DFT results

Hf(CN₂)₂ (space group Pnnm) by HSE06 => calculated energy band gap 3.45 eV
In₄SiS₄ (space group Cc) by HSE06 => calculated energy band gap 1.21 eV
intermetallic KCaBi (space group P4/nmm) by HSE06 => calculated energy band gap 1.48 eV
rubidium calcium antimonide (RbCaSb) (space group P4/nmm) by HSE06 => calculated energy band gap 2.13 eV
double perovskite Ba₂MgTeO₆ by DD-r2SCANH with spin-orbit coupling => calculated energy band gap 5.38 eV
strontium nickel nitride (Sr₂NiN₂) (space group I4/mmm) by r2SCAN => calculated energy band gap 1.21 eV
CaCuTeI (space group P3m1) by HSE06+D3 => calculated energy band gap 2.39 eV
bismuth rhenium oxide (Bi₄Re₂O₁₃) (space group P-1) by DD-r2SCANH with spin-orbit coupling => calculated energy band gap 4.40 eV
GaIBr4Cl4 (space group C2) by HSE06 => calculated energy band gap 2.33 eV
Sn₂SiSF₆ (space group P1) by r2SCAN+rVV10 => calculated energy band gap 2.55 eV
Cu₅WPS₈ (space group P-4m2) by r2SCAN => calculated energy band gap 1.08 eV
CuSb5S8 (space group P-1) by r2SCAN+rVV10 => calculated energy band gap 0.90 eV